YMgSn [P-62m] / DFT (r2SCAN) / volume per atom 25 Å^3/atom